First-principles data

* wurtzite gallium nitride (space group P63mc, no. 186), scandium-nitrogen pair (Sc_Ga–N_i), charge +2, spin 1/2, about Cs symmetry, nucleus: Ga with 4 N at 1.94 to 1.96 Å, 3.57 Å from the atom with the most spin: HSE06 hybrid DFT quadrupole coupling eQVzz/h of ⁶⁹Ga -4.89 MHz, field-gradient asymmetry η 0.86, net spin on the atom (in its Voronoi cell) -0.001 electrons
* beta-gallium oxide (space group C2/m, no. 12), nitrogen-lithium pair (N_O–Li_i), charge +1, spin 1/2, on the O site with 3 Ga at a mean 1.87 Å, about C1 symmetry, nucleus: Ga with 5 O at 1.94 to 2.13 Å and 1 N at 1.95 Å, 1.95 Å from the atom with the most spin: HSE06 hybrid DFT quadrupole coupling eQVzz/h of ⁶⁹Ga -27.6 MHz, field-gradient asymmetry η 0.75, net spin on the atom (in its Voronoi cell) -0.004 electrons, net s spin on the atom (in its PAW sphere) -0.007 electrons, net p spin on the atom (in its PAW sphere) -0.007 electrons, net d spin on the atom (in its PAW sphere) 0.004 electrons